Computed values

We ran r2SCAN on hexagonal Hf9Si8N16 in No. 189 and found that its volume is 12 A^3/atom. We ran HSE06+D3 on monoclinic YCdO3H3Cl2 in No. 11 and found that its volume is 14 A^3/atom.